Computed values

We ran MPB, on r²SCAN with the gap of HSE06 on LuBeScHfO6 in #4 and found that its short-wavelength limit of anomalous group-velocity dispersion in a waveguide is 547 nm. When Sn3Ge5Si2O20 in Cmm2 is calculated with MPB, on r²SCAN with the gap of HSE06, the short-wavelength limit of anomalous group-velocity dispersion in a waveguide is 522 nm. When Lu3ScO6 in Ia-3 is calculated with MPB, on r²SCAN with the gap of HSE06, the short-wavelength limit of anomalous group-velocity dispersion in a waveguide is 564 nm. When LiSiB6 in Imma is calculated with MPB, on r²SCAN+rVV10 with the gap of HSE06 (remark: the shortest wavelength that was tried), the short-wavelength limit of anomalous group-velocity dispersion in a waveguide is 648 nm. When ordered In0.2Al0.8As in #4 is calculated with MPB, on r²SCAN+rVV10 with the gap of HSE06, the short-wavelength limit of anomalous group-velocity dispersion in a waveguide is 698 nm. We ran MPB, on r²SCAN+rVV10 with the gap of HSE06 on Y2MgZrS6 in #14 and found that its short-wavelength limit of anomalous group-velocity dispersion in a waveguide is 748 nm. When scandium aluminate perovskite is calculated with MPB, on r²SCAN with the gap of HSE06, the short-wavelength limit of anomalous group-velocity dispersion in a waveguide is 543 nm. When Al2TeO6 in #60 is calculated with MPB, on r²SCAN with the gap of HSE06, the short-wavelength limit of anomalous group-velocity dispersion in a waveguide is 564 nm.